First-principles data

gaseous SnH(NMe2)2, name: bis(dimethylamido)hydridotin / ωB97X-D3(BJ) / zero-point energy 4.628 eV
gas-phase dissociative electron attachment e⁻ + Hguan → CH3CHNHC(N(CH3)2)NCH(CH3)2⁻ + CH3, parent molecule: N,N'-diisopropyl-N'',N''-dimethylguanidine / B2GP-PLYP-D3(BJ)//ωB97X-D3(BJ) (remark: not checked against measurements) / thermochemical threshold energy at 0 K 3.27 eV
gas-phase dissociative ionization e⁻ + 4-MeC6H4NH2 → C7H8N⁺ (SMILES Cc1ccc([NH])cc1) + H + 2 e⁻, parent molecule: 4-methylaniline / B2GP-PLYP-D3(BJ)//ωB97X-D3(BJ) (remark: this method's mean absolute error is over its lab check's limit) / thermochemical threshold energy at 0 K 11.32 eV
planar-constrained hexagonal h-GaN with 41.7% of the cations replaced by In, fully relaxed Ga28In20N48 supercell, one special quasi-random structure / r2SCAN meta-GGA (remark: not checked against measurements) / lattice constant a 3.478 Å / lattice constant c 4.887 Å